DFT results

Formula & Space group & System & Theory & Remark & Result \\
\hline
Ca4BiTe2I & I4/mmm & (100) surface, 6.3 Å film & hybrid DFT (HSE06) & - & mean distance to the nearest neighbour 3.149 Å; distance between the film's outermost nuclei 3.961 Å; shortest distance between two atoms 3.109 Å \\
CoFe2Mn2 (11-20) surface & R3m & 7.3 Å thick film & DFT-PBEsol & doubtful & mean distance to the nearest neighbour 2.371 Å; distance between the film's outermost nuclei 6.249 Å; shortest distance between two atoms 2.342 Å \\
PdRh5Y6 (010) surface & Cmmm & 21.5 Å thick film & DFT (r2SCAN) & - & mean distance to the nearest neighbour 2.916 Å; distance between the film's outermost nuclei 19.57 Å; shortest distance between two atoms 2.777 Å \\
ordered Cd0.5Hg0.5S (110) surface & I-42d & 8.3 Å thick film & hybrid DFT (HSE06) & - & mean distance to the nearest neighbour 2.482 Å; distance between the film's outermost nuclei 6.656 Å; shortest distance between two atoms 2.458 Å \\
Pd2NiTe6 & P-31m & (10-10) surface, 11.9 Å film & DFT (r2SCAN) & - & mean distance to the nearest neighbour 2.591 Å; distance between the film's outermost nuclei 9.956 Å; shortest distance between two atoms 2.543 Å \\
pyrite-type GeN2 (110) surface & - & 8.3 Å thick film & DFT (r2SCAN) & - & mean distance to the nearest neighbour 1.582 Å; distance between the film's outermost nuclei 7.955 Å; shortest distance between two atoms 1.248 Å \\
Al4NiPtRu2 (110) surface & P4/mmm & 6.4 Å thick film & DFT (r2SCAN) & - & mean distance to the nearest neighbour 2.524 Å; distance between the film's outermost nuclei 4.363 Å; shortest distance between two atoms 2.416 Å \\
AlZn2La3 & - & (110) thin film, approximately 13 Å thick, with Cd on the outermost Al sites & DFT-PBEsol & - & mean distance to the nearest neighbour 3.133 Å; height between the outermost atoms 10.36 Å; distance from a replaced site to the nearest atom of the rest of the film 3.251 Å \\
ScYCS (11-20) surface & R3m & 7.1 Å thick film & DFT (r2SCAN) & - & mean distance to the nearest neighbour 2.283 Å; distance between the film's outermost nuclei 5.824 Å; shortest distance between two atoms 2.112 Å \\
ZnNiBe6 (11-20) surface & R-3m & 9.2 Å thick film & DFT (r2SCAN) & - & mean distance to the nearest neighbour 2.195 Å; distance between the film's outermost nuclei 8.257 Å; shortest distance between two atoms 2.153 Å \\
Al2MoTi3 (10-10) surface & P-3m1 & 15.4 Å thick film & DFT (r2SCAN) & - & mean distance to the nearest neighbour 2.676 Å; distance between the film's outermost nuclei 14.11 Å; shortest distance between two atoms 2.624 Å \\
Sc2Y3 (11-20) surface & R-3m & 5.1 Å thick film & DFT (r2SCAN) & - & mean distance to the nearest neighbour 3.221 Å; distance between the film's outermost nuclei 3.402 Å; shortest distance between two atoms 2.953 Å \\
NiPt2PdGe2 (11-20) surface & P3m1 & 8.0 Å thick film & DFT (r2SCAN) & - & mean distance to the nearest neighbour 2.406 Å; distance between the film's outermost nuclei 6.149 Å; shortest distance between two atoms 2.320 Å \\
Al2NiPt (110) surface & Fm-3m & 4.2 Å thick film & DFT (r2SCAN) & - & mean distance to the nearest neighbour 2.533 Å; distance between the film's outermost nuclei 2.157 Å; shortest distance between two atoms 2.528 Å \\
Ga6ZnCa2 (110) surface & C2/m & 20.1 Å thick film & DFT (r2SCAN) & - & mean distance to the nearest neighbour 2.705 Å; distance between the film's outermost nuclei 19.36 Å; shortest distance between two atoms 2.537 Å \\
Ge4S2SeTe & R3m & (11-20) surface, 3.9 Å film & hybrid DFT (HSE06) & - & mean distance to the nearest neighbour 2.476 Å; distance between the film's outermost nuclei 2.122 Å; shortest distance between two atoms 2.368 Å \\
Cu3Ti-type SnCu3 (001) surface & - & 9.6 Å thick film & DFT (r2SCAN) & - & mean distance to the nearest neighbour 2.571 Å; distance between the film's outermost nuclei 8.122 Å; shortest distance between two atoms 2.481 Å \\
MoWZrS6 & Cm & two-dimensional crystal, 1L nanosheet & HSE06+D3 & - & mean distance to the nearest neighbour 2.411 Å; height between the outermost atoms 3.200 Å; lattice constant a 3.266 Å; lattice constant b 17.11 Å \\
Tl3Sr & - & (111) thin film, approximately 8 Å thick, with Ca on the outermost Sr sites & DFT-PBEsol & - & mean distance to the nearest neighbour 3.330 Å; height between the outermost atoms 5.644 Å; distance from a replaced site to the nearest atom of the rest of the film 3.322 Å \\
W8Ta2Ti & - & (001) thin film, thickness t ≈ 14 Å (ordered-cell indices), Nb substitution at the outermost W sites & DFT-PBEsol & - & mean distance to the nearest neighbour 2.696 Å; height between the outermost atoms 12.80 Å; distance from a replaced site to the nearest atom of the rest of the film 2.626 Å \\
Ti3Ta & Imm2 & (100) surface, 4.2 Å film & DFT (r2SCAN) & - & mean distance to the nearest neighbour 2.664 Å; distance between the film's outermost nuclei 2.713 Å; shortest distance between two atoms 2.453 Å \\
Pd2HfSi2 (100) surface & I4/mmm & 5.8 Å thick film & DFT (r2SCAN) & - & mean distance to the nearest neighbour 2.460 Å; distance between the film's outermost nuclei 4.241 Å; shortest distance between two atoms 2.289 Å \\
SnZn2SiN4 (010) surface & Pmn21 & 11.2 Å thick film & hybrid DFT (HSE06) & - & mean distance to the nearest neighbour 1.842 Å; distance between the film's outermost nuclei 9.234 Å; shortest distance between two atoms 1.730 Å \\
Y4NbN5 & I4 & (110) surface, 15.8 Å film & DFT (r2SCAN) & - & mean distance to the nearest neighbour 2.245 Å; distance between the film's outermost nuclei 14.70 Å; shortest distance between two atoms 1.955 Å \\